Computed values

amorphous gallium zinc oxide with an atomic Ga:Zn ratio of 1:1, O atom (neighbours Ga at 1.89 Å (which has 5 O), Ga at 1.91 Å (5 O), Zn at 2.09 Å (4 O), Zn at 2.32 Å (5 O); 3.71 Å from the defect) at an O vacancy (charge +2; the missing O was bonded to 1 Ga and 3 Zn; nearest metals Ga at 2.1 Å, Zn at 2.7 Å, Zn at 2.8 Å, Zn at 2.9 Å and Ga at 3.2 Å), spectrum broadened by 1 eV, photon energies calibrated using the experimental ZnO peak
functional: r²SCAN with half a core hole
remark: such values missed their lab check; a learned potential made the glass; includes a lasting rearrangement of the glass
O K-edge onset energy (σ = 0.25 Mb): 532.37 eV
centroid energy of the O K-edge absorption spectrum between 528 and 548 eV: 538.82 eV
1st peak energy in O K-XANES (of 2 peaks): 535.3 eV
O K-edge absorption peak energy (2nd of 2 peaks): 539.6 eV

gas-phase reaction MoCp2 + Si(OH)(OSiH3)3 → MoH(OSi(OSiH3)3)Cp2, second reactant: a molecular model of a lone silanol; surface modeled: silica
functional: ωB97X-D3(BJ)
ΔS_r(T = 298 K, P = 1 bar): -242.6 J/(mol K)
reaction zero-point energy change ΔE_ZPE: 11.2 kJ/mol

F out-diffusion at the Ni/Si-terminated NiSi(010) surface, b<a<c axes, F at 1.7 atoms per nm², from the minimum-energy site in the 0–2.15 Å depth range to the minimum-energy site at the surface
functional: BEEF-vdW on rescaled rev-vdW-DF2 geometries
remark: not checked against measurements; metastable, as a structure with a displaced host atom lies lower; the saddle leads to a state with a displaced host atom; not the effective barrier, as the route passes a lower minimum that would trap the atom
saddle-point energy relative to the initial site, ZPE not included: -0.02 eV

alpha-quartz GeO2 [P3121], vacancy of O next to interstitial H, charge +1, C1 symmetry, atom: the defect's H, with 1 O as neighbours
functional: r²SCAN
on-site IFC along the stiffest principal axis (rest of the lattice fixed): 35.8 eV/Å²
on-site IFC (intermediate axis, other atoms fixed): 5.52 eV/Å²
on-site force constant along the softest direction (all other atoms fixed): 1.83 eV/Å²
harmonic ZPE(H) − ZPE(D): 89 meV

dissociation of adsorbed RhCl(PF3)2 into adsorbed Rh(PF3)2 and Cl on C2H5-precovered Rh(111) (5.1 C2H5 per nm²), 1.57 nm² of surface per periodic cell
functional: harmonic transition-state theory on RPBE//rev-vdW-DF2
remark: the barrier may be too high, as the path starts above the reactants' lowest state; no saddle was found on the path; may be too fast, as any rise to the separated fragments isn't counted; the reactant is unbound in this method, so this means little
log10 k_fwd (s⁻¹) at 200 °C: 9.8
log10 k_fwd (s⁻¹) at 300 °C: 10.5
log10 k_fwd (s⁻¹) at 400 °C: 11.0

O_i in a-Ga-Zn-O (Ga:Zn = 2:1), avg. over sites
functional: HISS
remark: a learned potential made the glass; not checked against measurements, and a related check on crystals missed
transition level ε(0/2-) measured down from the CBM: 2.03 eV
transition level ε(0/2-) measured from the VBM: 2.00 eV

Ru(10-10) with 1.1 Cl/nm² on the terrace, etch step *RuCl + *Cl → RuCl2(g) (the Ru is an adatom, and takes Cl from the terrace), simulation cell with a 0.92 nm² cross-section parallel to the surface
functional: r²SCAN+rVV10
remark: not checked against measurements; r2SCAN+rVV10's magnetism here may be an artefact; the saddle may be that of another motion
activation energy E_a: 0.45 eV
reverse activation energy from the adsorbed products: 0.16 eV

gas-phase abstraction Ir(cod)Cp + OH → Ir(cyclo[CH2CH2CHCHCH2CHCHCH])Cp + H2O, cod: 1,5-cyclooctadiene
functional: PBE0-D3(BJ)//ωB97X-D3(BJ)
remark: the same calculation in ωB97M-V missed its lab check on activation energies
activation enthalpy at 298 K relative to the separated reactants on the doublet surface: -32.9 kJ/mol